Calculated properties

compound & space group & system & functional & remark & result \\
\hline
InGa3P2Sb2 & P3m1 & - & PET-OMat-S (machine-learned potential) & - & V/N 26.8 Å³ per atom \\
InGa3AsSb3 & R3m, no. 160 & -4.5% (0001) biaxial strain, out-of-plane dimension fixed & r2SCAN & - & mean distance to the closest neighbouring atom 2.538 Å; minimum first-shell distance around As 2.420 Å; d_max from As to its first coordination shell 2.496 Å \\
FeB (iron boride) & P-6m2, no. 187 & - & r2SCAN+SOC & - & DOS near E_F (about ±0.2 eV) 0.409 states/eV per atom \\
LiHfIrSn & F-43m & - & AM05 & without LO-TO splitting & ω_max(Γ) 396 cm-1 \\